Calculated properties

ZnO (P3m1, trigonal), +1.2% (0001) biaxial strain by DD-RSH-CAM -> calculated Eg^dir 3.745 eV; vs expt.: unstrained ZnO (P63mc): band gap = 3.2 eV (300 K)
CaZnSn (P63/mmc, hexagonal), using the BaZnSn cell parameters by optB88-vdW -> N(E) within ~0.2 eV of EF 0.330 states/eV per atom
In2Al5As6Sb (R3m, rhombohedral), -2.25% (0001) biaxial strain by r2SCAN -> out-of-plane strain normal to (0001) 1.244 %
MgCdS2 (P3m1, trigonal) by PBEsol -> V/N 23.7 Å3/atom